At the rSCAN level, chalcopyrite MgSiP<sub>2</sub> (+1% uniaxial strain along [100]) shows an E<sub>onset</sub> (α = 10 μm⁻¹) of 3.074 eV, an optical reflectance for 589 nm light of 27.40 %, a real part of the complex refractive index at 589 nm of 3.197, a 589 nm extinction coefficient of 0.002, a real part of the complex refractive index at 193 nm of 1.814 and a 193 nm extinction coefficient of 2.512.
According to WC, PbCdZn<sub>2</sub>Se<sub>4</sub> (P3m1) has a calculated minimum vertical band gap of 1.165 eV.
At the r²SCAN level, Ag<sub>8</sub>Ni (I4/mmm) shows a unit-cell parameter a of 8.612 Å, a unit-cell edge length c of 4.000 Å, a crystallographic density D<sub>x</sub> of 10.32 g cm⁻³, an average distance from each atom to its closest neighbor of 2.807 Å, a min. Ag–1NN distance of 2.787 Å and a maximum distance from Ag to its first-shell neighbors of 2.956 Å.
At the PET-MAD-S 1.6+D3(BJ) (machine-learned potential) level, Be<sub>2</sub>Zn<sub>3</sub>S<sub>5</sub> (R3m) (remark: without LO-TO splitting) shows a highest phonon wavenumber at q = 0 (without LO–TO splitting) of 642 1/cm.
At the PET-OMat-S+D3(BJ) (machine-learned potential) level, Ga4SbAs3 (P63mc) shows a cell volume per atom of 24.3 Å^3/atom.
At the GGA-PBEsol level, B<sub>4</sub>AlP<sub>3</sub>Sb<sub>2</sub> (Imm2) shows a N(E) within ~0.2 eV of E<sub>F</sub> of 0.172 states/eV per atom.
According to r²SCAN, Sc2Hg3Sb4 (P-43m) (+2.4% uniaxial strain along [110]) has a m<sub>e</sub>* of 0.44 m_0.
At the GW (G0W0@r²SCAN) level, alpha-CF<sub>4</sub> (C2/c) shows a calculated minimum vertical band gap of 14.68 eV.